Computed values

HSE06 on r2SCAN geometries predicts that an In atom (bonded to 5 O; 2.76 Å from the defect) at an O vacancy holding two H (charge +2; as one H on metal and a hydroxyl; the missing O was bonded to 1 In and 2 Zn; nearest metals Zn at 1.9 Å, Zn at 2.0 Å, In at 2.2 Å, Zn at 2.7 Å and Zn at 3.1 Å) in amorphous 5:1:6 indium-gallium-zinc oxide (remark: such values missed their lab check, which had only other elements; a learned potential made the glass) has a C_Q (e²qQ/h) of ¹¹⁵In of -183 MHz.
r²SCAN gives heavily indium-doped 3C-SiC (F-43m) with 0.926% silicon-site substitution (4.5×10²⁰ cm⁻³) (neutral dopants in a periodic supercell, undoped r2SCAN lattice parameters, without SOC) (remark: not checked against measurements; its carriers are neither clearly free nor bound) a supercell magnetic moment per dopant atom of 0.36 μB and a magnetic moment on the atoms neighboring In of 0.08 μB.